DFT results

According to PBEsol ΔSCF on r²SCAN+rVV10 geometries, a C atom (in a molecule with no bond to the surface; bonded to 3 H and Si; one of 3 alike) of intact adsorbed trimethyl(pyrrolidino)silane on amorphous SiO₂ with 4.1 OH groups/nm² (0.69 nm⁻² coverage) (remark: not checked against measurements; one small patch, and a learned potential made the glass; the surface is metastable, as it has a lower form; at best metastable, as a reacted form is lower) has a core-level C 1s binding-energy shift (relative to C bonded to 3 H and Si in gaseous SiMe3(NC4H8)) of 0.48 eV.